DFT results

vanadium(III) nitride [P-6m2, No. 187], neutral Vac_N center, N chemical potential set to that of the pure element by RPBE on rescaled r2SCAN geometries (remark: not checked against measurements) => E_form 2.95 eV